Simulation summary

LAK on r²SCAN geometries run on amorphous oxide of In and Zn in the atomic ratio 1:1, Zn atom (bonded to 5 O; to 4 O without the defect; 3.88 Å from the defect) at interstitial H (charge +1; as a hydroxyl; nearest metals In at 2.6 Å, In at 2.7 Å, In at 2.8 Å, Zn at 3.0 Å and In at 3.1 Å) (remark: such values missed their lab check; a learned potential made the glass) finished: zinc-67 quadrupolar coupling C_Q = 22.8 MHz
PBE0-D3(BJ)//ωB97X-D3(BJ) run on product complex of the gas-phase abstraction Co(tmeda)Cl2 + NH2 → Co(CH3N(CH3)CH2CHN(CH3)CH3)Cl2 + NH3, triplet; tmeda: tetramethylethylenediamine (remark: not checked against measurements; spin-contaminated) finished: H − H(separated reactants) at 298 K = -126.8 kJ/mol
r²SCAN+rVV10 run on clean 4H-SiC(11-20) after uptake of 14.9 HF/nm², removal of one surface atom as SiF4(g), periodic surface cell, 1.07 nm² in area (remark: not checked against measurements; a rebuilt layer, which a real surface needn't reach; an upper bound) finished: energy cost of removal at the easiest site found, with any ligands abstracted from the surface = 3.20 eV
optB88-vdW//rev-vdW-DF2 run on SiH2I2_ad on the NiSi(111) facet terminated by both Ni and Si and already bearing CH2CHCH2 at a surface density of 1.7 nm⁻², slab area 1.16 × 10⁻¹⁴ cm² per cell (remark: the same calculation in rev-vdW-DF2 missed its lab check on clean surfaces; an adsorbed state may be short-lived; it may split as it lands; it binds differently on the clean surface) finished: coverage-induced change in adsorption energy from the clean surface (positive if weaker) = 0.01 eV
ωB97M-V//r²SCAN+rVV10 run on SrF2(111) facet, reaction Sr(CO)2* + 2 F* → Sr vacancy + SrF2(CO)2(g) at a top Sr atom (originally bonded to 7 F), periodic surface cell, 1.29 nm² in area (remark: not checked against measurements; a state may be metastable) finished: energy to desorb the etch product = 4.77 eV
r²SCAN on r²SCAN+rVV10 geometries run on amorphous Ta2O5 with 4.7 OH per nm², O atom (in C7H12HfNO; bonded to H and Hf, and to Ta of the surface) of the adsorbed product of the step O-Hf(C5H5)(NMe2)2* + H2O → O-Hf(C5H5)(NMe2)(OH)* + HNMe2 (earlier: HfCp(NMe2)3 binds at O-H and loses NMe2 as HNMe2), coverage 0.79 per nm² (remark: one small patch, and a learned potential made the glass; the surface is metastable, as it has a lower form; the product may have lower forms) finished: Q_Bader of O (ground state) = -1.33 e, final-state Bader charge of O, including the core-hole charge = -0.85 e, change in adsorbate Bader electron population from the ground state to the core-hole state (overestimates electron transfer) = 0.24
transition-state theory on PBEsol run on isolated Mo adatom on Pd(111) at an A step (square microfacet) (remark: the same calculation in r2SCAN+rVV10 missed its lab check on barriers; the adatom is metastable, as it's lower once it enters or rearranges the surface; functionals disagree on its spin; the prefactor is assumed, and may be tenfold off) finished: interlayer mass-transport rate per path, exchange mechanism, downward, at 25 °C = 4.4e+07 s⁻¹, interlayer mass-transport rate per path, exchange mechanism, downward, at 100 °C = 4.4e+08 s⁻¹, interlayer mass-transport rate per path, exchange mechanism, downward, at 250 °C = 6.2e+09 s⁻¹, interlayer mass-transport rate per path, exchange mechanism, downward, at 400 °C = 2.7e+10 s⁻¹
PBEsol at r²SCAN's lattice run on alpha-GaN, Mg incorporated on the Ga sublattice paired with Li incorporated on the Ga sublattice, charge state -1, C1 symmetry, close to Cs finished: ⟨d(Li–N)⟩ over 2 N neighbors of the defect Li = 2.002 Å
HSE06 ΔSCF on r²SCAN+rVV10 geometries run on β-Si3N4(0001) with 6.0 NH2 and 6.0 NH per nm², Co atom (in C2CoNO3; bonded to N and 2 C, and to N of the surface) of the adsorbed product of the step Co(CO)3(NO) → Co(CO)2(NO)* + CO, coverage 0.67 per nm² (remark: its lab check passed, but had no case like this; its calibration, in a metal, may not carry over; the product may have lower forms; less sure, as electrons probably drifted into a level that the hole pulls down; less sure for a transition metal in a compound) finished: binding energy E_b of the cobalt 2p3/2 level with respect to the vacuum level of the surface without adsorbates (calibrated to one measured line) = 784.57 eV
rev-vdW-DF2 run on CO2(ads) → CO(ads) + O(ads) on Ir(211) at an O precoverage of 5.5 nm⁻², slab area 1.09 × 10⁻¹⁴ cm² per cell (remark: this method missed its lab check on clean surfaces' barriers) finished: activation barrier relative to the adsorbed reactant = 0.83 eV, reverse reaction barrier with respect to separately adsorbed products = 0.85 eV, E_TS relative to the gas-phase reactant = 0.57 eV
PBE0-D3(BJ)/SMD//B3LYP-D4 run on the aqueous cleavage of the Si-Si bond of SiH2(OH)-SiH3 (a cluster model of silicon) by acid hydrolysis with H3O⁺, 3 further explicit waters, etchant at 1 mol/L, direct path with no adduct (remark: this method missed its lab check; the change with temperature is unreliable; probably too high, as the hydronium must stay beside the bond) finished: per-bond log10 TST rate (rate in s⁻¹) for 1 M etchant at T = 80 °C = -11.0, per-bond log10 TST rate (rate in s⁻¹) for 1 M etchant at T = 160 °C = -8.4
HSE06 on r²SCAN geometries run on amorphous mixed oxide of indium, gallium and zinc in the atomic proportions 4:1:1, In atom (neighbours O at 2.05, 2.07, 2.16, 2.19 and 2.29 Å; nearest metal In at 3.16 Å; 1.97 Å from the defect) at an O vacancy (charge +2; the missing O was bonded to 4 In; nearest metals In at 2.0 Å, In at 2.3 Å, In at 2.5 Å, In at 2.6 Å and In at 3.1 Å) (remark: such values missed their lab check, which had only other elements; a learned potential made the glass; includes a lasting rearrangement of the glass) finished: ¹¹⁵In nuclear quadrupole coupling constant (C_Q) = -231 MHz, EFG asymmetry parameter η = 0.28
DFT-r2SCAN run on near-interface V_O–F defect in the o-Hf0.5Zr0.5O2(100)/a-Al2O3 stack, distance from interface 1 into the amorphous Al2O3: 0.7 Å (remark: one site in one model; not checked against measurements) finished: energy released on binding a free F atom, with the defect in charge state +1 both before and after = 7.09 eV, binding energy (positive if bound) relative to a free F atom (Fermi level at the CBM of orthorhombic Hf0.5Zr0.5O2) = 6.68 eV
r²SCAN+rVV10//rev-vdW-DF2 run on CHOH on Cp-precovered Mo(321) (2.4 Cp/nm²), slab area 1.67 × 10⁻¹⁴ cm² per cell (remark: the same calculation in rev-vdW-DF2 missed its lab check on clean surfaces; the layer has a lower arrangement that the search missed) finished: formation energy relative to CH4(g), H2O(g) and H2(g) = 0.95 eV
transition-state theory on HSE06//r²SCAN+rVV10 with r²SCAN+rVV10's prefactor run on single Si adatom on uncoated InP(110) (remark: the same calculation in r2SCAN+rVV10 missed its lab check on barriers; the adatom is metastable, as it's lower once it enters or rearranges the surface) finished: per-path rate constant for hopping in the lowest-barrier direction at 25 °C = 160000 s⁻¹, per-path rate constant for hopping in the lowest-barrier direction at 100 °C = 5.2e+06 s⁻¹, per-path rate constant for hopping in the lowest-barrier direction at 250 °C = 2.9e+08 s⁻¹, per-path rate constant for hopping in the lowest-barrier direction at 400 °C = 2.6e+09 s⁻¹
DFT-PBEsol run on Ta54Ti36N10 in amorphous form, formed by rapid cooling of the melt (remark: a learned potential made the glass) finished: mass per unit volume = 11.9 g/cm^3
DFT-PBEsol run on Sn4/Rh(111), lowest-energy non-flat-lying structure finished: minimum Sn–Sn distance within the cluster = 2.93 Å, shortest distance to a surface Rh atom = 2.52 Å, Σq_Bader over the cluster atoms = 1.32 e, net spin magnetization of the cluster by Hirshfeld partitioning = 0.0 μ_B, cluster–support adhesion energy, E_adh (gas-phase cluster fixed in the adsorbed geometry as reference, positive for binding) = 9.90 eV
DFT-PBEsol run on Ag at the Rh/α-Al2O3 coincidence phase boundary, (111) plane of Rh against the Al-terminated (0001) plane of α-Al2O3, one impurity atom per 0.75 nm², near-coincidence match of 3:1 surface cells, in-plane rotation 30°, misfit accommodated by straining Al2O3 -2.2% and -2.2% (remark: not checked against measurements; an idealized interface, with no sites tried inside the Al2O3; the cell's two interfaces act on each other across the thin layer) finished: E_seg,min (from a bulk Rh substitutional site, negative if bound) = -0.37 eV
DFT-HSE06 run on tetragonal SrTiO3 (I4/mcm, #140), Rh incorporated on the Ti sublattice, charge 0, spin 1/2, about C1 symmetry, nucleus: O with 1 Ti at 1.95 Å, 1 Rh at 1.96 Å and 3 Sr at 2.68 to 2.76 Å, 1.96 Å from the atom with the most spin, mean of 2 alike (remark: some of the distortion may be the host's own) finished: p-projected spin magnetization within the atom's PAW sphere = 0.048 electrons
r²SCAN on HSE06 geometries run on diamond (C), substitutional S atom paired with a substitutional N atom, charge +2, spin 1/2, about C3v symmetry, nucleus: C with 1 N at 1.49 Å and 3 C at 1.52 to 1.56 Å, 1.49 Å from the atom with the most spin, mean of 3 alike finished: N↑ − N↓ in the atom's Voronoi cell = -0.007 electrons
r²SCAN on HSE06 geometries run on ferroelectric orthorhombic HfO2, La incorporated on the Hf sublattice, charge state +1, total spin 1, approximate point group C1 (remark: a lower, rearranged state exists; the defect's images may have set the spin's place; the electron may be partly the host's own) finished: total hafnium spin population = -0.06 electrons, total lanthanum spin population = 0.05 electrons, total oxygen spin population = 2.01 electrons
r²SCAN+rVV10//rev-vdW-DF2 run on the reaction Ta(CH3O)2(NH2)* → Ta(CH3O)2* + NH2* on N-terminated ε-TaN(10-11) (remark: the same calculation in rev-vdW-DF2 missed its lab check) finished: activation barrier relative to the adsorbed reactant = 0.71 eV
r²SCAN+rVV10 run on clean W(110), reaction Me* + H* → CH4 (ligand's removal by adsorbed hydrogen; following CH4 → Me* + H*), slab model with a 1.13 nm² lateral cell (remark: not checked against measurements) finished: activation energy from an intermediate = 1.80 eV, activation energy of the reverse reaction starting from an intermediate = 0.88 eV
ωB97M-V//ωB97X-D3(BJ) run on the reactant complex of the gas-phase protolysis IrF6 + PH3 → Ir(PH2)F5 + HF, quartet (remark: not checked against measurements; strong spin-orbit coupling is left out) finished: H − H(separated reactants) at 298 K = -72.0 kJ/mol